## CuIn<sub>2</sub>S<sub>4</sub> [I-4]
r²SCAN results
remark: elastically unstable
density: 4.27 g/cm³

## La2Pt3AuSn4 [P-4m2]
r²SCAN results
density: 11.1 g/cm³

## La<sub>3</sub>AlGe [Fmmm]
r²SCAN results
density: 5.99 g/cm³

## YRuF<sub>6</sub> [C2/m]
r²SCAN results
density: 3.78 g/cm³

## BaTa2O6 [Pmma]
r²SCAN results
density: 7.78 g/cm³
lab value: BaTa2O6 (hexagonal, P6/mmm): density = 7.65 g/cm³ (experimental density)

## K<sub>2</sub>InP<sub>2</sub>S<sub>7</sub> [C2/m]
r²SCAN+rVV10 results
remark: elastically unstable
density: 2.62 g/cm³

## Sr<sub>2</sub>VMoO<sub>6</sub> [Cmme]
r²SCAN+U results
density: 5.70 g/cm³

## Sr2CuZn3Sn4 [P-4m2]
r²SCAN results
density: 6.35 g/cm³

## double perovskite Ba<sub>2</sub>EuSbO<sub>6</sub>
r²SCAN results
density: 6.93 g/cm³
lab value: density = 6.996 g/cm³

## Ba<sub>2</sub>Rh<sub>2</sub>Ga [R-3m]
r²SCAN+rVV10 results
remark: elastically unstable
density: 5.88 g/cm³

## CeCuPb [P6<sub>3</sub>/mmc]
r²SCAN results
density: 9.02 g/cm³

## C<sub>3</sub>HO<sub>6</sub>Tb [Pnma]
r²SCAN+rVV10 results
density: 4.04 g/cm³

## C14H16Ag2F6N6O8S2 [C2/m]
r²SCAN+rVV10 results
density: 2.26 g/cm³

## TiPtZn [P-3m1]
r²SCAN results
density: 11.2 g/cm³

## Ba<sub>2</sub>Ca<sub>6</sub>Pt [Fm-3m]
r²SCAN results
density: 3.00 g/cm³

## Co(N<sub>2</sub>H<sub>5</sub>)<sub>2</sub>(SO<sub>4</sub>)<sub>2</sub> [P-1]
r²SCAN+U+rVV10 results
density: 2.51 g/cm³

## CeSF (cerium fluorosulfide) [P4/nmm]
r²SCAN results
density: 5.72 g/cm³
lab value: density = 5.67 g/cm³ (tetragonal PbFCl type, X-ray density)

## AgAuF7 [Pnma]
r²SCAN results
density: 5.21 g/cm³

## Ba<sub>5</sub>Sr<sub>4</sub>Mg [P4/mmm]
r²SCAN results
density: 3.03 g/cm³

## La<sub>2</sub>AuP<sub>2</sub>O [C2/m]
r²SCAN results
density: 7.22 g/cm³

## YCu<sub>2</sub>F<sub>8</sub> [I422]
r²SCAN results
density: 4.24 g/cm³

## Sr11Ca [P4/mmm]
r²SCAN results
density: 2.49 g/cm³

## TiMnAu<sub>4</sub> [P4/mmm]
r²SCAN results
remark: elastically unstable
density: 14.6 g/cm³

## Cs<sub>2</sub>LiCr(CN)<sub>6</sub> (dicesium lithium hexacyanochromate(III)) [Fm-3m]
r²SCAN results
density: 2.56 g/cm³